DFT results

| Crystal | Space group | Case | Functional | Result |
|---|---|---|---|---|
| vanadium ditelluride (VTe2) | - | sheet | LDA | maximum spin magnetic moment on a single atom 0.727 μB |
| Co3LiO6 | C2/m | (001) plane strained biaxially by -2% | vdW-DF-C09 | maximum spin magnetic moment on a single atom 0.532 μB; strain energy 10.12 meV/atom; avg. in-plane stress (+ = tension) -8.484 GPa |